When the reaction N-H* + SiH(NMe2)3 → N-SiH(NMe2)2* + HNMe2 (first ligand exchange) on β-Si3N4(0001) with 6.0 surface NH2 and 6.0 surface NH species per square nanometre (1.50 nm² cell) is calculated with r2SCAN+rVV10 (remark: not checked against measurements), the energy of adsorption before reaction, with negative values for bound states is -0.62 eV, the overall reaction energy, from separated reactants to separated products is -0.49 eV, the E_rxn with the gaseous product still adsorbed, relative to the separated reactants is -0.86 eV and the product desorption energy is 0.37 eV. When the ligand transfer F* + SiCl2(CH3)2 → Cl* + SiFCl(CH3)2, which hands Cl to the added Hf atom (originally bonded to 6 F) on HfF4(100) with one added HfF4 unit (1.52 nm² cell) is calculated with ωB97M-V//r2SCAN+rVV10 (remark: not checked against measurements), the energy of adsorption before the reaction step (negative if bound) is -0.69 eV, the net reaction energy including product desorption, relative to the separated reactants is -0.21 eV, the energy change from the separated reactants to the products as adsorbed, desorption not included is -1.04 eV and the E_des of the gaseous product is 0.83 eV. We ran HSE06-D3(BJ)//r2SCAN+rVV10 on the ligand transfer F* + Sn(acac)2 → acac* + SnF(acac), which hands acac to a top Zr atom (originally bonded to 6 F) on ZrF4 (β polymorph), (100) surface (1.54 nm² cell) (remark: not checked against measurements) and found that its energy of adsorption before the reaction step (negative if bound) is -1.73 eV, its net reaction energy including product desorption, relative to the separated reactants is -1.22 eV, its energy change from the separated reactants to the products as adsorbed, desorption not included is -2.79 eV, its E_des of the gaseous product is 1.57 eV and its overall reaction energy for the lowest-energy surface structure found, separated reactants to separated products is -1.32 eV. When the reaction O-H* + MoO2Cl2 → O-MoO2Cl* + HCl (first ligand exchange) on hydroxylated MgO(111) with 13.1 bridging OH per nm² (0.91 nm² cell) is calculated with rev-vdW-DF2//r2SCAN+rVV10 (remark: not checked against measurements), the energy of adsorption before reaction, with negative values for bound states is -1.12 eV, the overall reaction energy, from separated reactants to separated products is -1.07 eV, the overall reaction energy at the best site found, separated reactants to separated products is -1.28 eV, the E_rxn with the gaseous product still adsorbed, relative to the separated reactants is -1.49 eV and the product desorption energy is 0.42 eV.